- LiAgMgI4 (I-4): r2SCAN G 6 GPa, E 15 GPa
- tetragonal TcTa2 (#139): r2SCAN bulk modulus B 250 GPa
- (102) orthorhombic Mo3Ti3B4 surface (#38): r2SCAN surface energy 3.3 J/m^2
- cubic Cd3HgS4 (#215): r2SCAN+rVV10 elongation of the equilibrium crystal shape 1, degree of flatness of the equilibrium particle shape 1, fractional area of the dominant set of symmetry-equivalent faces on the Wulff polyhedron 71 %, mean surface energy of the equilibrium morphology 0.531 J/m^2, formation energy E_f of 5 nm NPs -0.534 eV per atom, particle sphericity from the Wulff construction 0.94
- monoclinic Ga3SiCN3 (#6), vanadium-for-Ga substitution: the study of a defect (r2SCAN, against HSE06's band edges) defect formation energy for a midgap Fermi level, minimized over the allowed atomic chemical potentials 1.41 eV
- trigonal Pd3Te4 (#164): r2SCAN average volume per atom 23 Å³ per atom
- BiCu3S4 (Pmn21), (010) surface: r2SCAN (remark: on (010), next to Cu and S) ΔE‡_diss from H2(g) (r²SCAN) 0.817 eV, transition-state (TS) energy for H2 splitting at the r2SCAN level 0.82 eV
- (110) orthorhombic GaRh3Mg3 surface (#65), another cut: r2SCAN surface energy 1.4 J/m^2